DFT results

GaGeO3 in P-31m was studied in Boltzmann equation in r2SCAN, where its off-diagonal share of the lattice thermal conductivity at 300 K from r2SCAN Boltzmann transport equals 1.59 %, its max-to-min anisotropy ratio of the phonon thermal conductivity at 300 K from r²SCAN BTE calculations equals 1.49, its lattice contribution to the thermal conductivity along the least conducting axis at 300 K, calculated by solving the BTE with the r²SCAN functional equals 20.09 W/(m K), its mean phonon Γ/ω at 300 K (r2SCAN BTE) equals 1.28 % and its orientationally averaged κ_lat at 300 K from r2SCAN equals 26.67 W/(m K).
Li₂PbHfF₈ in I-4 was studied in PBE0 (remark: without LO-TO splitting), where its highest-frequency Γ mode without LO–TO splitting equals 520 cm^-1.
Within strained cells' levels (r2SCAN, without spin-orbit coupling), chalcopyrite silver aluminium diselenide is found to have a hole deformation potential Ξh of 1.5 eV.
Within DFT (r2SCAN), the ZrTaSb (0 0 1) surface in I4/mmm is found to have a surface energy σ of 1.0 J/m².
Within DFT (r2SCAN), MgNi4Zn8 in I4/mmm is found to have an average volume per atom of 13 A^3/atom.
Within r2SCAN, with independent particles, PrAlGeH in P4/nmm is found to have an imaginary part of the film's refractive index at 193 nm of 2.21 and a film RI at 193 nm of 0.81.
Within DFT (r2SCAN), Sc3Ni4Ge4 in Immm is found to have a theoretical bandgap energy of 0.0 eV.
La5Bi4Te in Immm was studied in r2SCAN+rVV10, where its average volume per atom equals 36 A^3/atom.
Within r2SCAN+rVV10, Sc6SbSe4 in Cmcm is found to have an E_f of -1.6 eV/atom.
Within DFT (r2SCAN), La₂OS₂ in P2₁/c is found to have an E_f of -3.0 eV/atom.
Sn(SO₄)₂ (stannic sulfate) in C2/c was studied in r2SCAN+rVV10, where its a-axis lattice thermal conductivity at 300 K (r2SCAN, phonon BTE) equals 1.59 W/(m K), its κph(300 K) parallel to b from the Peierls–Boltzmann equation at the r²SCAN level equals 0.94 W/(m K), its lattice contribution to the c-axis thermal conductivity at 300 K from Boltzmann transport theory at the r2SCAN level equals 2.69 W/(m K), its cutoff MFP giving half of the total lattice thermal conductivity at 300 K by the BTE with the r2SCAN meta-GGA equals 12.9 nm, its mean κ_lat at 300 K with no phonon–isotope scattering (r2SCAN phonon BTE) equals 1.48 W/(m K) and its four-phonon scattering fraction for heat-carrying modes at 300 K from the Boltzmann transport equation with r2SCAN equals 23.7 %.
Within r2SCAN+rVV10, Tl2BeSnTe4 in I-42m is found to have a magnetic moment per atom of 0.0 μ_B/atom.